rVV10 gives a sulfur substitutional on tellurium (site 5 of 5) in trigonal HfTi4Te10 (hafnium titanium telluride) (P-3m1) (1 out of 30) a substitutional energy of -1.07 eV.